HSE06 hybrid DFT gives a Fe interstitial (Fe_i) in alpha-quartz SiO2 (net spin 3 μB at charge -1 and 2 μB at charge -2, in a metastable form at charge -2) (remark: one vibration describes it poorly; from an extrapolated curve; such values missed their lab check) a Huang–Rhys factor in charge state -2, starting from the geometry of charge state -1 of 87.
LAK on r2SCAN geometries gives an O atom (bonded to 3 In and 1 Zn; 3.51 Å from the defect) at an O vacancy (charge +2; the missing O was bonded to 2 Ga and 1 Zn; nearest metals Zn at 2.3 Å, Ga at 2.5 Å, Ga at 2.7 Å, In at 3.3 Å and Ga at 3.8 Å) in InGaZnO4 (amorphous, low density, 5.24 g/cm³) (remark: such values missed their lab check; a learned potential made the glass; includes a lasting rearrangement of the glass) a ¹⁷O NMR quadrupolar coupling parameter C_Q of 3.82 MHz.
r2SCAN+rVV10 gives an isolated slab with 6 metal-atom layers built from bulk P42/nmc HfO2 in the (110) orientation (indexed on a 3.6 × 3.6 × 5.2 Å cell, with 1 HF taken up on each face per 26 Å² cell) (remark: not checked against measurements; it may have no barrier to the lower form; only metastable) an effective co-ordination number of cation layer 1, counting inwards from each face and averaging the two of 6.2, an effective co-ordination number of cation layer 2, counting inwards from each face and averaging the two of 7.1 and an effective co-ordination number of cation layer 3, counting inwards from each face and averaging the two of 6.7.